Simulation summary

monoclinic PdPtNi2Ge2Si2 [#6] was studied in WC (remark: doubtful: it includes the strain energy of another functional's geometry), where its energy of mixing from PdNiGeSi and PtNiGeSi in the Pmn21 structure equals -0.408 meV/atom.